DFT results

Within r2SCAN meta-GGA, the neutral C interstitial (C(i)) in HfMn4Ga (space group F-43m) (simulation box of 24 atoms) (remark: doubtful) is found to have a largest displacement of a host atom of 0.489 angstrom.